DFT results

We ran DFT (r2SCAN) on a Si dangling bond (backed by one Ge, one O and one Si) near the interface of SiO2 on Si0.5Ge0.5(001) strained to Si (0.7 Å into the Si0.5Ge0.5 from interface 2, total charge 0, reaction: Si-H + H′2 → Si-H′ + HH′) (remark: one path at one site in one model; the products have a lower arrangement; the same calculation in HSE06 missed its lab check) and found that its final-state energy minus the summed energies of the separate neutral passivated site and gas-phase H2 molecule is 0.85 eV. We ran HISS on germanium dangling bond with two Ge neighbors and one O neighbor, near the interface between Ge(001) and HfO2 (0.4 Å into the Ge from interface 2, the lower (001) face of Ge against HfO2, total charge 0, reaction: Ge-H + H′2 → Ge-H′ + HH′) (remark: one path at one site in one model; an end point may not be fully relaxed; not checked against measurements) and found that its final-state energy minus the summed energies of the separate neutral passivated site and gas-phase H2 molecule is 0.57 eV.